Calculated properties

* a-InGaZnO4 model prepared by cooling at 270 K/ps, O atom (bonded to 2 In and 1 Zn; 3.50 Å from the defect) at an O vacancy (charge +2; the missing O was bonded to 1 In, 2 Ga and 1 Zn; nearest metals Ga at 2.1 Å, In at 2.2 Å, Ga at 2.3 Å, Zn at 2.4 Å and Ga at 3.6 Å): LAK on r2SCAN geometries (remark: such values missed their lab check; a learned potential made the glass) quadrupole coupling C_Q of ¹⁷O 5.07 MHz
* a-SiO2 with an OH site density of 4.1 sites/nm², reaction C6H4N3* + H* → benzotriazole at a full inhibitor layer of benzotriazole (bound by benzotriazole + OH* → C6H4N3* + H2O; 2.1 per nm²), 1.45 nm² of surface per supercell: transition-state theory on optB88-vdW//r2SCAN+rVV10 (remark: r2SCAN+rVV10 missed its lab check on layers' densities and losses; one patch of a glass that a learned potential made; the saddle covers only part of the step; the slab has a lower form) Arrhenius activation energy of the forward reaction (250 °C) 1.71 eV, log10 of the rate constant of the forward reaction in s⁻¹ (250 °C) -3.6, log10 of the reverse rate constant in s⁻¹ (250 °C) 12.7
* surface reaction CF2O_ads → CF2_ads + O_ads on single-crystal Mo(110): RPBE//rev-vdW-DF2 activation barrier from the adsorbed reactant 0.12 eV, energy of the transition state relative to the gas-phase reactant -0.38 eV
* the reaction Ru(cymene)(chd)* → Ru(chd)* + cymene* on Ru(0001), chd: 1,3-cyclohexadiene, cymene: p-cymene: r2SCAN+rVV10//rev-vdW-DF2 (remark: the same calculation in rev-vdW-DF2 missed its lab check; the path may rise further; only an estimate, as no saddle converged) activation barrier from the adsorbed reactant 1.08 eV, energy of the transition state relative to the gas-phase reactant -1.26 eV
* monoclinic HfO2 [P21/c], F on O's site next to In on Hf's site, charge 0, on the O site with 3 Hf at 2.04 to 2.14 Å, atom: F with 2 Hf at 2.13 to 2.15 Å, 1 In at 2.37 Å and 4 O at 2.56 to 2.70 Å, part of the defect: PBEsol ΔSCF on r2SCAN geometries (remark: such values missed their lab check, which had only other elements) core-level F 1s binding-energy shift (relative to F on O's site at charge +1) -0.58 eV
* 4H-SiC, silicon interstitial (Si(i)), 4H, q = +2, point group C3v: PBEsol at r2SCAN's lattice mean distance from Si to 3 C neighbours (for the defect's Si) 1.865 Å
* SiHF_ads → SiH_ads + F_ads on silicon-terminated tetragonal WSi2(112): harmonic transition-state theory on RPBE//rev-vdW-DF2 (remark: the surface itself rearranges) log10 of the forward rate constant in s⁻¹ (200 °C) 5.3, log10 of the forward rate constant in s⁻¹ (300 °C) 6.5, log10 of the forward rate constant in s⁻¹ (400 °C) 7.4, log10 of the backward rate constant in s⁻¹ (300 °C, per site at unit coverages) 3.6
* 7 at.% F-doped silica glass (SiOF) modeled as Si36F8O68, reaction Si-F + HBr → Si-Br + HF of one molecule with one Si-F bond, at one typical bond of length 1.58 Å, where the Si under attack is bound to F at 1.58 Å and three O at 1.60, 1.62 and 1.62 Å, and the departing F to 1 Si: r2SCAN on r2SCAN+rVV10 geometries (remark: the same calculation in r2SCAN+rVV10 missed its lab check on reaction energies; the glass is a bond-switching model) reaction energy (from the free gas and the empty glass, with the by-product removed to the gas, negative if favourable) 0.99 eV
* pristine Si(100) in the p(2×2) asymmetric-dimer structure, band of the antisymmetric deformation of CH3 bonded to N (4 modes per cell) at the reacting site after the step SiMe3(NMe2) → SiMe3* + NMe2*, computational cell 1.2 nm² in area: PBEsol (remark: not checked against measurements; the product may have lower forms) infrared intensity (per cell, field normal to the surface) 7.1 km/mol
* corundum (Al2O3), sodium substituting for aluminum (Na(Al)), lowest-energy configuration for each charge state: DD-r2SCAN (remark: not checked against measurements) relaxation volume (charge 0) 9.2 Å³
* gas-phase ligand exchange Ru(Me-amd)2(CO)2 + BH3 → RuH(Me-amd)(CO)2 + BH2N(C(CH3)(NCH3))(CH3), Me-amd: N,N'-dimethylacetamidinate: transition-state theory with Eckart tunneling on PW6B95-D3(BJ)//ωB97X-D3(BJ) (remark: not checked against measurements; in ωB97M-V at 300 °C it's limited by collisions, so only an upper bound; overstated, as the saddle lies below the reactants; the pair may be trapped as a complex) log10 of the rate constant in cm³ molecule⁻¹ s⁻¹ (100 °C, high-pressure limit) -9.2, log10 of the rate constant in cm³ molecule⁻¹ s⁻¹ (200 °C, high-pressure limit) -9.2, log10 of the rate constant in cm³ molecule⁻¹ s⁻¹ (300 °C, high-pressure limit) -9.4, log10 of the rate constant in cm³ molecule⁻¹ s⁻¹ (400 °C, high-pressure limit) -10.0